Ta4Cr3 in P6/mmm, +3.6% uniaxial strain along [0001] by HSE -> volume 16 Å³/atom
tetragonal SrRuRhAs$_2$ in I$\bar{4}$m2 by PET-MAD-S 1.6 (machine-learned potential) (remark: without LO-TO splitting) -> top optical phonon 264 cm-1